First-principles data

Pd2Ti (#139) | HSE12s | density of states within about 0.4 eV of the Fermi level: 0.449 states/eV per atom
Ru2EuP2 (#139), substitutional copper impurity at the ruthenium site, substituted fraction x = 1/10 | HSE06 | density of states within about 0.4 eV of the Fermi level: 0.343 states/eV per atom | spin polarisation near the Fermi level: 8.83 % | net spin moment of the cell: 36.2 μB | largest spin moment on one atom: 6.910 μB
Ru5Y6Mg (#12), substitutional palladium impurity at the ruthenium site (site 3 of 3), substituted fraction x = 1/10 | PBEsol | density of states within about 0.4 eV of the Fermi level: 0.559 states/eV per atom
RhIrLaAs2 (#67), substitutional phosphorus impurity at the arsenic site (4-fold site), substituted fraction x = 1/12 | MS1 | density of states within about 0.4 eV of the Fermi level: 0.558 states/eV per atom